Computed values

Task: estimate the HSE06 on r2SCAN geometries result for an O atom (bonded to 3 In; 3.49 Å from the defect) at an O vacancy (charge 0; the missing O was bonded to 2 In and 2 Ga; nearest metals Ga at 1.7 Å, In at 1.8 Å, In at 2.4 Å, Ga at 2.5 Å and In at 3.3 Å) in low-density amorphous InGaZnO$_4$ (5.53 g/cm³) (remark: such values missed their lab check; a learned potential made the glass; the sign means little, as η is near 1).
Answer: electric quadrupole coupling constant C_Q of the O-17 nucleus 5.15 MHz